First-principles data

Q: What does DFT-LDA give for Cs2SnBrCl5 (I4mm)?
A: The orientationally averaged effective hole mass (harmonic average) is 1.032 m₀, the max. Γ phonon freq. (computed cell) is 288.7 1/cm and the alloy formation enthalpy from the Fm-3m parent compounds Cs<sub>2</sub>SnCl<sub>6</sub> and Cs<sub>2</sub>SnBr<sub>6</sub> is 3.741 meV per atom.

Q: What does DFT (PBEsol) give for Mg<sub>2</sub>Cs<sub>2</sub>Br<sub>3</sub>I<sub>3</sub> (P-6m2, #187)?
A: The bulk modulus B<sub>0</sub> is 13 GPa.

Task: estimate the LDA (VWN) result for a sheet of FeCl2 (R-3m) (4 layers).
Answer: DOS within ~0.2 eV of E<sub>F</sub> 0.830 states/eV per atom, spin polarisation in the vicinity of the Fermi level -100 % and max. atomic spin moment m<sub>s</sub> 3.491 μB

Task: estimate the RPBE result for NbTaCN(11-20) (R3m, #160) (9.4 Å thick) (remark: doubtful: it includes the strain energy of another functional's geometry).
Answer: γ<sub>surf</sub> 2.39 J/m2